* a-InGaZnO$_4$ (cooling rate 3 K/ps), O atom (bonded to 1 In, 1 Ga and 1 Zn; 2.66 Å from the defect) at interstitial H (charge -1; as a hydroxyl; nearest metals Zn at 2.4 Å, Ga at 2.5 Å, In at 2.6 Å, In at 2.7 Å and Zn at 3.0 Å): HSE06 on r2SCAN geometries (remark: such values missed their lab check; a learned potential made the glass; it may ionize in a larger cell; metals trap two of the electrons, and in HSE06 such forms are almost never as stable as charge +1; includes a lasting rearrangement of the glass) ¹⁷O quadrupole coupling constant (C_Q) 2.46 MHz
* gas-phase reaction of Ru(C$_6$H$_6$) with CH$_3$OH giving the oxidative-addition product RuH(C$_6$H$_6$)(CH$_3$O): transition-state theory with Eckart tunneling on r2SCAN-D4//ωB97X-D3(BJ) (ωB97X-V for some structures) (remark: the same calculation in ωB97M-V missed its lab check on rates; needs a change of spin, so may be far slower; may be far slower at low pressure) log10(k$_∞$/cm³ molecule⁻¹ s⁻¹) at 100 °C on the singlet surface -10.6, log10(k$_∞$/cm³ molecule⁻¹ s⁻¹) at 200 °C on the singlet surface -11.5, log10(k$_∞$/cm³ molecule⁻¹ s⁻¹) at 300 °C on the singlet surface -12.0, log10(k$_∞$/cm³ molecule⁻¹ s⁻¹) at 400 °C on the singlet surface -12.3